Simulation summary

GaN (P63mc), wurtzite structure | DFT (r2SCAN) | Bader charge of Ga (on the site beside 4 N): 1.63 e | Bader charge of N (on the site beside 4 Ga): -1.63 e
ZnGaInO4 (P2/m), missing oxygen atom neighboring substitutional aluminum on the gallium site, Ga and Zn ordered in rows, charge 0, on the O site with 2 Ga at 1.88 to 2.15 Å and 2 Zn at 1.97 Å, atom: Ga with 4 O at 1.95 to 2.23 Å, 1.6 Å from the defect | DFT (r2SCAN) (remark: the vacancy's electrons may be shared out unevenly) | Bader charge of Ga (ground state): 1.30 e | change in the Bader charge of Ga (from the perfect crystal): -0.63 e
zinc-blende GaAs (F-43m), hydrogen interstitial neighboring a missing arsenic atom, in the q = +2 charge state | DFT (r2SCAN) | Bader charge of Ga (one atom 2.0 Å from the defect's centre): 0.74 e | Bader charge of Ga (mean over 2 atoms 3.0 Å from the defect's centre): 0.63 e | Bader charge of Ga (one atom 3.1 Å from the defect's centre): 0.64 e | Bader charge of As (mean over 3 atoms 3.7 Å from the defect's centre): -0.66 e | Bader charge of As (mean over 5 atoms 4.1 Å from the defect's centre): -0.65 e | Bader charge of As (mean over 3 atoms 4.3 Å from the defect's centre): -0.65 e
β-Ga2O3, missing oxygen atom neighboring substitutional magnesium on the gallium site, charge +1, on the O site with 4 Ga at 1.87 to 2.08 Å and the Ga site with 6 O at 1.94 to 2.08 Å, atom: Ga with 5 O at 1.86 to 2.05 Å, 2.3 Å from the defect | DFT (r2SCAN) | Bader charge of Ga (ground state): 1.94 e | change in the Bader charge of Ga (from the perfect crystal): -0.06 e
single Ga atom on freestanding 1H-WSe2 monolayer with an Se divacancy formed by removing the top and bottom Se atoms of one column, at its landing site | r2SCAN+rVV10 | Bader charge of Ga: 0.35 e | Hirshfeld moment of Ga: 0.05 μB | net spin moment: 1 μB | shortest Ga-W distance: 3.05 Å
cubic GaP, missing phosphorus atom, charge -1, atom: Ga with 4 P at 2.34 to 2.38 Å, 4.6 Å from the defect | DFT (r2SCAN) (remark: the vacancy's electrons may be shared out unevenly) | Bader charge of Ga (ground state): 0.79 e | change in the Bader charge of Ga (from the perfect crystal): -0.01 e